## Ga5P2As3 (space group R3m, no. 160), (0001) plane strained biaxially by -1.5%
DFT (PBEsol) results
lattice parameter a: 3.880 Å
c-axis length: 48.58 Å
mass per unit volume: 4.998 g/cc
⟨dNN⟩: 2.381 Å
shortest As–neighbor distance in the first coordination shell: 2.404 Å
distance from As to its farthest first-shell neighbor: 2.447 Å